DFT results

1. TaC(001)/monoclinic HfO₂(001)/TaC(001), model's 2 Hf atoms bonded to five O in the monoclinic HfO2(001) in a stack: PBEsol on r2SCAN geometries (remark: atoms' shifts narrowly missed their lab check; one small model of the interface; the shift's zero is unsure by a few tenths of an eV; the frozen core made Hf's shifts 21% too large in test molecules) mean initial-state Hf 4f binding-energy shift (relative to the mean line 3 to 5.5 Å from the metal in the monoclinic HfO2(001)) 0.04 eV, lowest initial-state Hf 4f binding-energy shift (relative to the mean line 3 to 5.5 Å from the metal in the monoclinic HfO2(001)) -0.14 eV, highest initial-state Hf 4f binding-energy shift (relative to the mean line 3 to 5.5 Å from the metal in the monoclinic HfO2(001)) 0.23 eV
2. HfO₂ on the In-terminated InAs(001) surface, model's 24 Hf atoms bonded to six O in the amorphous HfO2 in a stack: PBEsol on HSE06 geometries (remark: atoms' shifts narrowly missed their lab check; one small model of the interface; the frozen core made Hf's shifts 21% too large in test molecules) mean initial-state Hf 4f binding-energy shift (relative to the mean line inside the amorphous HfO2) -0.09 eV, lowest initial-state Hf 4f binding-energy shift (relative to the mean line inside the amorphous HfO2) -0.54 eV, highest initial-state Hf 4f binding-energy shift (relative to the mean line inside the amorphous HfO2) 0.50 eV
3. metal-insulator-metal stack (amorphous HfO₂, TaN(001) electrodes), model's 7 Hf atoms bonded to six O and one N in the amorphous HfO2 in a stack: PBEsol on r2SCAN geometries (remark: atoms' shifts narrowly missed their lab check; one small model of the interface; the shift's zero is unsure by a few tenths of an eV; the frozen core made Hf's shifts 21% too large in test molecules) mean initial-state Hf 4f binding-energy shift (relative to the mean line 3 to 5.5 Å from the metal in the amorphous HfO2) -0.20 eV, lowest initial-state Hf 4f binding-energy shift (relative to the mean line 3 to 5.5 Å from the metal in the amorphous HfO2) -0.49 eV, highest initial-state Hf 4f binding-energy shift (relative to the mean line 3 to 5.5 Å from the metal in the amorphous HfO2) 0.20 eV
4. monoclinic HfO2(010) between W(110) electrodes, model's 42 Hf atoms bonded to seven O in the monoclinic HfO2(010) in a stack: PBEsol on r2SCAN geometries (remark: atoms' shifts narrowly missed their lab check; one small model of the interface; the shift's zero is unsure by a few tenths of an eV; the frozen core made Hf's shifts 21% too large in test molecules) mean initial-state Hf 4f binding-energy shift (relative to the mean line 3 to 5.5 Å from the metal in the monoclinic HfO2(010)) -0.01 eV, lowest initial-state Hf 4f binding-energy shift (relative to the mean line 3 to 5.5 Å from the metal in the monoclinic HfO2(010)) -0.57 eV, highest initial-state Hf 4f binding-energy shift (relative to the mean line 3 to 5.5 Å from the metal in the monoclinic HfO2(010)) 0.28 eV
5. HfO2 on GaAs(110), model's 19 Hf atoms bonded to six O in the amorphous HfO2 in a stack: PBEsol on HSE06 geometries (remark: atoms' shifts narrowly missed their lab check; one small model of the interface; the frozen core made Hf's shifts 21% too large in test molecules) mean initial-state Hf 4f binding-energy shift (relative to the mean line inside the amorphous HfO2) 0.01 eV, lowest initial-state Hf 4f binding-energy shift (relative to the mean line inside the amorphous HfO2) -0.33 eV, highest initial-state Hf 4f binding-energy shift (relative to the mean line inside the amorphous HfO2) 0.72 eV
6. TiN(111)/m-HfO₂(001)/TiN(111) stack, model's 10 Hf atoms bonded to six O in the monoclinic HfO2(001) in a stack: PBEsol on r2SCAN geometries (remark: atoms' shifts narrowly missed their lab check; one small model of the interface; the shift's zero is unsure by a few tenths of an eV; the frozen core made Hf's shifts 21% too large in test molecules) mean initial-state Hf 4f binding-energy shift (relative to the mean line 3 to 5.5 Å from the metal in the monoclinic HfO2(001)) -0.33 eV, lowest initial-state Hf 4f binding-energy shift (relative to the mean line 3 to 5.5 Å from the metal in the monoclinic HfO2(001)) -0.81 eV, highest initial-state Hf 4f binding-energy shift (relative to the mean line 3 to 5.5 Å from the metal in the monoclinic HfO2(001)) 0.01 eV
7. a-HfO₂/a-InGa₃Zn₂O₈ stack, model's 22 Hf atoms bonded to six O in the amorphous HfO2 in a stack: PBEsol on HSE06 geometries (remark: atoms' shifts narrowly missed their lab check; one small model of the interface; the frozen core made Hf's shifts 21% too large in test molecules) mean initial-state Hf 4f binding-energy shift (relative to the mean line inside the amorphous HfO2) -0.01 eV, lowest initial-state Hf 4f binding-energy shift (relative to the mean line inside the amorphous HfO2) -0.41 eV, highest initial-state Hf 4f binding-energy shift (relative to the mean line inside the amorphous HfO2) 0.61 eV
8. metal-insulator-metal stack (amorphous HfO₂, Ti₃AlC(001) electrodes), model's 8 Hf atoms bonded to eight O in the amorphous HfO2 in a stack: PBEsol on r2SCAN geometries (remark: atoms' shifts narrowly missed their lab check; one small model of the interface; the stack's own moments are left out; the shift's zero is unsure by a few tenths of an eV; the frozen core made Hf's shifts 21% too large in test molecules) mean initial-state Hf 4f binding-energy shift (relative to the mean line 3 to 5.5 Å from the metal in the amorphous HfO2) 0.15 eV, lowest initial-state Hf 4f binding-energy shift (relative to the mean line 3 to 5.5 Å from the metal in the amorphous HfO2) -0.17 eV, highest initial-state Hf 4f binding-energy shift (relative to the mean line 3 to 5.5 Å from the metal in the amorphous HfO2) 0.62 eV
9. amorphous HfO2 on amorphous InGaZnO4, model's 2 Hf atoms bonded to five O in the amorphous HfO2 in a stack: PBEsol on HSE06 geometries (remark: atoms' shifts narrowly missed their lab check; one small model of the interface; the frozen core made Hf's shifts 21% too large in test molecules) mean initial-state Hf 4f binding-energy shift (relative to the mean line inside the amorphous HfO2) -0.15 eV, lowest initial-state Hf 4f binding-energy shift (relative to the mean line inside the amorphous HfO2) -0.23 eV, highest initial-state Hf 4f binding-energy shift (relative to the mean line inside the amorphous HfO2) -0.07 eV
10. orthorhombic HfO2(100) on amorphous SiO2, model's 45 Hf atoms bonded to seven O in the orthorhombic HfO2 in a stack: PBEsol on HSE06 geometries (remark: atoms' shifts narrowly missed their lab check; one small model of the interface; the frozen core made Hf's shifts 21% too large in test molecules) mean initial-state Hf 4f binding-energy shift (relative to the mean line inside the orthorhombic HfO2) -0.05 eV, lowest initial-state Hf 4f binding-energy shift (relative to the mean line inside the orthorhombic HfO2) -0.68 eV, highest initial-state Hf 4f binding-energy shift (relative to the mean line inside the orthorhombic HfO2) 0.22 eV
11. amorphous HfO2 on monolayer WS2, model's 20 Hf atoms bonded to six O in the amorphous HfO2 in a stack: PBEsol on HSE06+D3(BJ) geometries (remark: atoms' shifts narrowly missed their lab check; one small model of the interface; the frozen core made Hf's shifts 21% too large in test molecules) mean initial-state Hf 4f binding-energy shift (relative to the mean line inside the amorphous HfO2) -0.14 eV, lowest initial-state Hf 4f binding-energy shift (relative to the mean line inside the amorphous HfO2) -0.84 eV, highest initial-state Hf 4f binding-energy shift (relative to the mean line inside the amorphous HfO2) 0.38 eV
12. HfO₂/Si(001) stack, model's 3 Hf atoms bonded to five O in the amorphous HfO2 in a stack: PBEsol on HSE06 geometries (remark: atoms' shifts narrowly missed their lab check; one small model of the interface; the frozen core made Hf's shifts 21% too large in test molecules) mean initial-state Hf 4f binding-energy shift (relative to the mean line inside the amorphous HfO2) 0.07 eV, lowest initial-state Hf 4f binding-energy shift (relative to the mean line inside the amorphous HfO2) -0.48 eV, highest initial-state Hf 4f binding-energy shift (relative to the mean line inside the amorphous HfO2) 0.37 eV
13. a-HfO₂/a-Al₂O₃ stack, model's 22 Hf atoms bonded to seven O in the amorphous HfO2 in a stack: PBEsol on HSE06 geometries (remark: atoms' shifts narrowly missed their lab check; one small model of the interface; the frozen core made Hf's shifts 21% too large in test molecules) mean initial-state Hf 4f binding-energy shift (relative to the mean line inside the amorphous HfO2) 0.18 eV, lowest initial-state Hf 4f binding-energy shift (relative to the mean line inside the amorphous HfO2) -0.38 eV, highest initial-state Hf 4f binding-energy shift (relative to the mean line inside the amorphous HfO2) 0.96 eV
14. amorphous HfO2 between Ru(0001) electrodes, model's 21 Hf atoms bonded to seven O in the amorphous HfO2 in a stack: PBEsol on r2SCAN geometries (remark: atoms' shifts narrowly missed their lab check; one small model of the interface; the stack has a lower, rebuilt form; the shift's zero is unsure by a few tenths of an eV; the frozen core made Hf's shifts 21% too large in test molecules) mean initial-state Hf 4f binding-energy shift (relative to the mean line 3 to 5.5 Å from the metal in the amorphous HfO2) 0.11 eV, lowest initial-state Hf 4f binding-energy shift (relative to the mean line 3 to 5.5 Å from the metal in the amorphous HfO2) -0.46 eV, highest initial-state Hf 4f binding-energy shift (relative to the mean line 3 to 5.5 Å from the metal in the amorphous HfO2) 0.72 eV